Computed values

PBEsol on HSE06 geometries run on monoclinic zirconium(IV) oxide (P21/c), complex of a Cl substitutional on O and a La substitutional on Zr (Cl_{O}–La_{Zr}), charge +1, spin 1/2, on the O site with 3 Zr at a mean 2.09 Å, about C1 symmetry, nucleus: Zr with 7 O at 2.06 to 2.26 Å, 2.26 Å from the atom with the most spin (remark: this charge is never the stable one; the isotropic part lacks core polarization) finished: Zr-91 spin-dipolar hyperfine constant A_dip (A∥ = A_iso + 2A_dip) = 0.14 MHz